First-principles data

Task: estimate the B2GP-PLYP-D3(BJ)//ωB97X-D3(BJ) result for gaseous Mo(Me-amd)⁻ (septet, anion of: (N,N'-dimethylacetamidinato)molybdenum) (remark: the triplet is spin-contaminated, so the true gap may differ much; a ground state's spin is unsure).
Answer: electronic energy of the triplet relative to the septet 0.51 eV

Task: estimate the ωB97M-V//ωB97X-D3(BJ) result for gaseous Cr(acac)⁻ (septet, anion of: (acetylacetonato)chromium) (remark: the triplet is spin-contaminated, so the true gap may differ much).
Answer: electronic energy of the triplet relative to the septet 0.17 eV